First-principles data

Compound  Space group  Case  measured  Theory  Remark  Result
Ca7Sn2GeN2  Cmmm  neutral Ca vacancy (site 2 of 4), 24-atom cell  -  DFT-r2SCAN  -  average DOS within approximately ±0.4 eV of the Fermi level 0.330 states/eV per atom
half-Heusler AlLiSi  -  antimony at the silicon position, substitution level 1/16  -  DFT-HSE06  -  calculated widest gap in the density of states around EF 0.275 eV; calculated gap between the highest occupied and lowest unoccupied levels 0.000 eV
ZrMoSi  Pnma  (100) surface, 6.9 Å film  -  DFT-PBEsol  -  surface energy γ 3.1 J/m2
Zn2AlTe4  P-42m  Pb substituting for Al, 1 in 4  -  rev-vdW-DF2  -  average DOS within approximately ±0.4 eV of the Fermi level 0.538 states/eV per atom
(110) SrSiAs2 surface  I-42d  5.0 Å thick layer  -  N12-SX  doubtful: it includes the strain energy of another functional's geometry  surface energy γ 0.5 J/m2
(100) D022 Ni3Ta surface  I4/mmm  5.4 Å thick layer  -  DFT-PBEsol  -  average DOS within approximately ±0.2 eV of the Fermi level 1.110 states/eV per atom
BiIrSc  F-43m  -  -  DFT-PBEsol  -  average DOS within approximately ±0.2 eV of the Fermi level 0.859 states/eV per atom; mean Fermi velocity ⟨vF⟩ 3.851 10⁵ m/s; Hill shear modulus 43.19 GPa; isotropic Young's modulus in the Voigt–Reuss–Hill (VRH) scheme 115.7 GPa; c11 187.4 GPa; c12 86.88 GPa
TiFePt2  -  (100) film, about 8 Å thick ({110} on the underlying tetragonal axes)  -  DFT-PBEsol  doubtful  work function 4.7 eV
CdSn7O8  Pmm2  sheet, 1 layer  -  DFT (LDA)  -  E_form -1.3 eV per atom
ordered In0.6Ga0.4Te  C2/m  -  -  DFT (LDA)  -  average DOS within approximately ±0.2 eV of the Fermi level 0.402 states/eV per atom
(110) Pt surface  I4/mmm  16.6 Å thick layer  Pt (phase not stated): work function 5.53 eV ((110) face, recommended literature value)  OFR2  -  work function 5.5 eV
AuRhNb  I4mm  -  -  DFT-PBEsol  -  E_form -0.3 eV per atom
Cr4TaSc  F-43m  -  -  DFT (LDA)  -  average DOS within approximately ±0.4 eV of the Fermi level 0.688 states/eV per atom
Pt2CoFe9  P4/mmm  zinc at the iron position (site 1 of 4), substitution level 1/18  -  DFT-PBEsol  -  substitutional energy -0.2 eV
(110) Ge2SbTe4 surface  C2/m  11.6 Å thick layer  -  DFT-PBEsol  -  work function 4.6 eV
Al3ZnSc3Ge2  P31m  neutral interstitial scandium, calculated in a cell of 27 atoms  -  r2SCAN+SOC  -  average DOS within approximately ±0.4 eV of the Fermi level 0.494 states/eV per atom
HfTiN2  P63/mmc  (11-20) surface, 4.6 Å film  -  optB88-vdW  doubtful: it includes the strain energy of another functional's geometry  surface energy γ 2.9 J/m2
WTa6C7  P-1  neutral boron interstitial, 42-atom cell, μi = μi(pure element)  -  DFT-HSE06  doubtful: it includes the strain energy of another functional's geometry  formation energy E_f 2.9 eV
ScLa4  -  (110)-cut slab, ≈8-Å-thick layer, film plane {100} in the underlying cubic frame, outermost La exchanged for Gd  -  DFT-PBEsol  -  calculated E_gap 0.0 eV
InHf4Te8  R-3m  neutral interstitial tellurium, 52-atom cell, μi = μi(pure element)  -  SCAN+rVV10  doubtful: it includes the strain energy of another functional's geometry  formation energy E_f 0.8 eV
Ba4PbAt4  C2/m  (001) surface, 10.6 Å film  -  TM  -  ionization potential 3.2 eV
Pd3Mn2  I4/mmm  -  -  MACE-MPA-0 (machine-learned potential)  not the ground state  atomic volume 15 Å3/atom
Ti2In  P63/mmc  (11-20) surface, 9.4 Å film  -  DFT-r2SCAN  -  calculated E_gap 0.0 eV
(10-10) Sc2MgB6 surface  P6/mmm  4.7 Å thick layer  -  WC  doubtful: it includes the strain energy of another functional's geometry  surface energy γ 3.5 J/m2